Simulation summary

compound  symmetry  theory  result  experimental value
Sc2PdGa2  C2/m  r2SCAN meta-GGA  EFG V$_{zz}$ (Pd) 6.92 ×10²¹ V/m²; Pd-site field-gradient asymmetry parameter 0.49; Pd quadrupolar coupling constant C$_Q$ (absolute value) 110 MHz; highest Pd NQR frequency 31.8 MHz  -
hexagonal Mg-Cu-Al compound Mg$_2$Cu$_7$Al$_{12}$  P-6  r2SCAN meta-GGA  ⟨V$_{Bader}$⟩(Mg) 6.3 Å^3; ⟨V$_{Bader}$⟩(Cu) 24.8 Å^3; ⟨V$_{Bader}$⟩(Al) 10.5 Å^3  -
tetragonal CrSnRuO$_6$ (chromium tin ruthenium oxide)  P4$_2$nm  r2SCAN+U  incompressibility 220 GPa  -
tetragonal Y-Mg-Zn compound YMg$_3$Zn$_4$  P4/mmm  r2SCAN meta-GGA  occupation n_4d per Y atom 3.3; E$_F$-referenced center of mass of the occupied Y 4d partial DOS -1.79 eV; occupation n_3d per Zn atom 10; E$_F$-referenced center of mass of the occupied Zn 3d partial DOS -7.44 eV  -
rhombohedral Pd$_3$Se$_8$ (palladium selenide)  R-3  HSE06 hybrid DFT  computed band-gap energy 0.00 eV  -
MgMo2O2(PO4)2  P1  r2SCAN+U  second-order elastic constant C$_{44}$ 67.1 GPa; second-order elastic constant C$_{55}$ 57.0 GPa; second-order elastic constant C$_{66}$ 38.6 GPa; second-order elastic constant C$_{14}$ 23.3 GPa; second-order elastic constant C$_{15}$ -0.4 GPa; second-order elastic constant C$_{16}$ -8.2 GPa  -
orthorhombic ditellurium bromide  Pnma  r2SCAN+rVV10  E above hull 0.0 meV atom⁻¹; cohesive energy 2.35 eV per atom; crystal density 5.56 g/cc; ΔE$_f$ with SOC -0.183 eV per atom  density 5.8 g/cm³ (orthorhombic); Te2Br (phase not stated): formation enthalpy -48.22 kJ/mol, or -0.1666 eV/atom (298.15 K, e.m.f.)
Cs2PdBrCl3  Amm2  r2SCAN+rVV10  energy separation ΔE to the next valence band 0.02 eV  -
EuCu3Mn4O12  Im-3  r2SCAN+U  μ_Eu -6.14 μB; μ_Cu -0.64 μB; μ_Mn 2.84 μB; μ_O -0.09 μB  -
tetragonal RbGaO$_2$ (rubidium gallium oxide)  I-42d  r2SCAN+SOC  VB spin splitting 3 meV; spin splitting Δ$_{CB}$ 0.00 meV  -
tetragonal W-Mo-Cr compound WMo$_4$Cr  P4/mmm  r2SCAN meta-GGA  formation energy from the elements 0.09 eV per atom  -
tetragonal CaInMo$_2$O$_8$ (calcium indium molybdenum oxide)  I-4  r2SCAN+U  m$_h$ (∥ ab) 2.9 m0  -
triclinic C$_{17}$H$_{15}$BrO$_3$  P-1  r2SCAN+rVV10  occupation n_4p per Br atom 5.0; centre of gravity of the occupied Br 4p states with respect to the top of the valence band -3.00 eV  -
tetragonal ScZrSi (scandium zirconium silicide)  P4/nmm  r2SCAN meta-GGA  Drude plasma energy ħΩ_p 3.07 eV; root mean square (RMS) electron velocity on the Fermi surface 3.43 ×10⁵ m/s; product of electrical resistivity ρ and carrier mean free path λ 19.0 ×10⁻¹⁶ Ω m²; smallest principal plasma frequency 2.04 eV; ω$_p$,max 3.47 eV; ρλ along the most favorable axis 15.3 ×10⁻¹⁶ Ω m²  -
rhombohedral CaLaPS  R3m  r2SCAN+rVV10  La quadrupolar coupling constant C$_Q$ (absolute value) 10.9 MHz; highest La NQR frequency 2.33 MHz; EFG V$_{zz}$ (P) 1.04 ×10²¹ V/m²; P-site field-gradient asymmetry parameter 0.00; EFG V$_{zz}$ (S) -1.05 ×10²¹ V/m²; S-site field-gradient asymmetry parameter 0.00  -
orthorhombic Ca-Au-Ga compound Ca$_6$Au$_2$Ga  Fmmm  r2SCAN meta-GGA  R(450 nm) 58 %; R(550 nm) 74 %; R(633 nm) 74 %; R(650 nm) 74 %  -
rhombohedral RbTcCl$_6$ (rubidium technetium chloride)  R-3m  r2SCAN+rVV10  μ_Tc 1.50 μB  -
orthorhombic HgBeS$_2$ (mercury beryllium sulfide)  Pna2$_1$  r2SCAN meta-GGA  ⟨V$_{Bader}$⟩(Hg) 22.9 Å^3; ⟨V$_{Bader}$⟩(Be) 2.0 Å^3; ⟨V$_{Bader}$⟩(S) 26.0 Å^3  -
tetragonal lanthanum silver oxysulfide  P4bm  r2SCAN meta-GGA  occupation n_2p per O atom 4.7; centre of gravity of the occupied O 2p states with respect to the top of the valence band -2.56 eV; occupation n_3p per S atom 4.9; centre of gravity of the occupied S 3p states with respect to the top of the valence band -2.22 eV  -
hexagonal Mg$_4$AlB$_{10}$ (magnesium aluminum boride)  P6/mmm  r2SCAN meta-GGA  Drude plasma energy ħΩ_p 6.55 eV; root mean square (RMS) electron velocity on the Fermi surface 9.32 ×10⁵ m/s; product of electrical resistivity ρ and carrier mean free path λ 11.4 ×10⁻¹⁶ Ω m²; smallest principal plasma frequency 5.61 eV; ω$_p$,max 6.98 eV; ρλ along the most favorable axis 10.0 ×10⁻¹⁶ Ω m²  -
monoclinic Zr$_2$CoIrSb$_2$ (zirconium cobalt iridium antimonide)  Pm  r2SCAN shifted to the HSE06 gap  refractive index n (λ → ∞) 3.88; optical dielectric constant 15.1; index of refraction n for 589 nm light 4.84; zero-frequency electronic birefringence Δn(0) 0.015; double refraction for 589 nm light 0.028; photon energy at which the direct absorption coefficient reaches 1 μm⁻¹ 2.05 eV  -
tetragonal Sr$_2$H$_2$Po  I4/mmm  r2SCAN meta-GGA  formation energy from the elements -1.11 eV per atom  -
tetragonal Ni$_4$Si (nickel silicide)  I4/m  r2SCAN meta-GGA  interband contribution to ε$_2$ at 0.5 eV 79; interband contribution to ε$_2$ at 0.75 eV 53; interband contribution to ε$_2$ at 1 eV 42; interband contribution to ε$_2$ at 1.25 eV 38; interband contribution to ε$_2$ at 1.5 eV 28; interband contribution to ε$_2$ at 2 eV 17  -
YbCoGaO4  R3m  r2SCAN+U shifted to the HSE06 gap  RI at 589 nm (polarization ⊥ c) 1.96; refractive index n$_c$ at 589 nm 2.00  -